{"formula": "InNbS₂", "sg": "P6̄m2", "case": "(112̄0)-oriented surface, 4.9 Å thin film", "xc": "DFT (PBEsol)", "density of states within about 0.2 eV of the Fermi level [states/eV per atom]": 0.642}